First-principles data

[PBE] Al3Ga2InP2N4 [Cm] (remark: doubtful: it includes the strain energy of another functional's geometry): E_mix (ref. InGa2Al3P6 and InGa2Al3N6, both P1) = 248.7 meV/atom